formula	space group	case	theory	remark	calculated E_gap [eV]
Ge₀.₈₇₅V₀.₁₂₅S	#62	chemically disordered alloy	HSE06	The cell didn't keep the structure that is given, since its layers have bonded to each other (one V-S contact between them has closed from 3.18 to 2.51 Å), so its values are those of a distorted form	1.58
Ca5SbP2	I4/mcm	-	HSE06	-	0.79
tetragonal scheelite BiVO₄	#88	-	GW (G₀W₀@r2SCAN)	-	3.30
Ba2SrSbO6	Fm-3m	-	HSE06	-	0.25